With r2SCAN meta-GGA, we obtain for tolovkite (IrSbS) [P213] a frequency of the lowest Γ-point optical mode (negative values denote imaginary frequencies) of 109.6 1/cm, an average electronic part of the relative permittivity of 14.54, a long-wavelength refractive index n_∞ averaged over polarisation directions of 3.814 and a birefringence (n_e − n_o) of 0.000. Calculations on tetragonal Al3BN2P2 [P-4m2] with OFR2 yield an atomic volume of 12.9 Å3/atom. Calculations on orthorhombic NbIrSi2 [Pmc2_1] with DFT (PBEsol) yield an atomic volume of 14.3 Å3/atom. With MS-B86bl, we obtain for rhombohedral SrSnSe2 [R-3m] an E_f of -1.17 eV per atom. Calculations on V3W5 [Im-3m] (-0.75% biaxial strain in the (110) plane) with PET-OMat-S (machine-learned potential) (remark: without LO-TO splitting) yield a highest phonon wavenumber at q = 0 (without LO–TO splitting) of 299 1/cm. With r2SCAN meta-GGA, we obtain for tetragonal BaPtZn2Ge [I4mm] a basal-plane ρ_e-ph at room temperature of 30.59 micro-ohm cm, a ρ_c (phonon-limited, 300 K) of 18.23 micro-ohm cm, a total EPC strength λ of 0.415 and an electron MFP at room temperature of 9.124 nm. When unstrained MoO3 (α, orthorhombic) is measured, the band gap is 3.0 eV (bulk, approximate value). With HSE06 hybrid DFT, we obtain for ε-MoO3 (+4.5% biaxial strain in the (001) plane) a calculated bandgap of 3.80 eV. Calculations on monoclinic V4Ir [C2/m] with r2SCAN meta-GGA yield a frequency of the lowest Γ-point optical mode (negative values denote imaginary frequencies) of 144.4 1/cm. Calculations on monoclinic La4CSeS2 [P2/m] with PET-MAD-S 1.6 (machine-learned potential) yield an atomic volume of 25.2 Å3/atom. With DFT (PBEsol), we obtain for tetragonal Ti4MoCo3 [P4/mmm] an E_f of -0.34 eV per atom. With r2SCAN meta-GGA, we obtain for orthorhombic Sr2ZnO3 [Pnma] (remark: without LO-TO splitting) a highest phonon wavenumber at q = 0 (without LO–TO splitting) of 530 1/cm. With HSE06 hybrid DFT, we obtain for trigonal LuScCu2O4 [P-3m1] a calculated E_g^dir of 3.899 eV. With DFT (PBEsol), we obtain for hexagonal ordered ScTe0.5Se0.5 [P-6m2] a Debye temperature derived from elastic moduli of 335.1 K. Calculations on trigonal AlB2N2P [P3m1] with r²SCAN+D3(BJ)-ATM yield an E_f of -0.57 eV per atom. Calculations on rhombohedral LaLuPS [R3m] with SCAN (remark: doubtful: it includes the strain energy of another functional's geometry) yield an E_f of -2.07 eV per atom. With SCAN+rVV10, we obtain for rhombohedral MnGaF6 [R-3] an electronic density of states near the Fermi level (within about 0.2 eV) of 0.421 states/eV per atom, a spin polarization P close to the Fermi level of 100 % and a maximum site-projected spin moment of 3.746 μB.